DFT results

r2SCAN predicts that N_O in low-density a-InGaZnO4 (5.53 g/cm³) (charge 0, with N bonded to Zn at 2.02 Å, In at 2.15 Å, In at 2.17 Å, Zn at 2.21 Å) (remark: a learned potential made the glass) has a Bader effective charge of that N of -1.16 e.